Calculated properties

formula	symmetry	case	functional	result	experiment
Ag4CuRh	Pmmm, orthorhombic	-	HSE06	magnetic moment 0.2 μB/atom	-
cubic perovskite monostrontium ruthenate	-	-	PBEsol+DMFT	computed band gap 0.0 eV	SrRuO3 (phase not stated): band gap 0 eV (metallic, no gap)
PbCuSr2Te4	P2/m, monoclinic	-	r²SCAN	mean distance from the Cu site to its 6 nearest neighbours 3.074 Å	-
Ga2Ni2ScLa	P-3m1, trigonal	-	MACE-MPA-0 (machine-learned potential)	shear modulus (Hill average) 32.77 GPa; Young's modulus (Hill average) 85.71 GPa; elastic constant C11 144.7 GPa; elastic constant C12 67.03 GPa; elastic constant C13 36.42 GPa; elastic constant C33 113.2 GPa	-
eta-Mn3N2	I4/mmm	-1.5% biaxial strain in the (001) plane	AM05	magnetic moment 0.0 μB/atom	-
Hf4RhIn	P4/mmm	-	PBEsol	volume 20 Å³/atom	-
ordered MgSe0.75Te0.25	Cm, monoclinic	uniaxially strained by -0.5% along [010]	LDA	volume 28 Å³/atom	-
Mo2Si	I4/mcm	+3.6% shear strain between [100] and [001]	r²SCAN	density of states within about 0.2 eV of the Fermi level 0.734 states/eV per atom; energy relative to the unstrained cell 8.612 meV/atom; shear stress 5.324 GPa	-